| Formula | Space group | Theory | Remark | Average volume per atom [Å^3/atom] |
|---|---|---|---|---|
| Ag2CrInO4 | C2/m | PBEsol | not the ground state | 13.1 |